Calculated properties

Compound; Space group; System; Functional; Phonon frequency below which 50% of the heat is carried for a grain size of 100 nm [cm-1]; Phonon frequency below which 90% of the heat is carried for a grain size of 100 nm [cm-1]
orthorhombic Y3O4Cl; #63; T = 600 K; DFT (r2SCAN); 130; 422
Na2CaV4O12; P4/nbm; at 300 K; DFT (r2SCAN); 66; 259
monoclinic Ba2CaAl2As4; #12; T = 300 K; r²SCAN+rVV10; 61; 141
monoclinic LaMnO4; #14; T = 300 K; r²SCAN+U; 58; 225
ZnAl2SiO6; C2/c; at 300 K; DFT (r2SCAN); 82; 362
topaz-type Al2GeO4F2; -; T = 300 K; DFT (r2SCAN); 122; 322
rhombohedral Ca4PdO6; #167; T = 600 K; DFT (r2SCAN); 92; 317
orthorhombic ZnScRhO4; #74; T = 300 K; DFT (r2SCAN); 100; 270